Task: estimate the r2SCAN+rVV10 with HSE06 band edges result for ZnSiN$_2$ (120) [Pna2$_1$] deposited on LiNbO$_2$ (0001) [P6$_3$/mmc].
Answer: VBM of the film relative to the substrate -3.44 eV and CBM of the film relative to the substrate -0.92 eV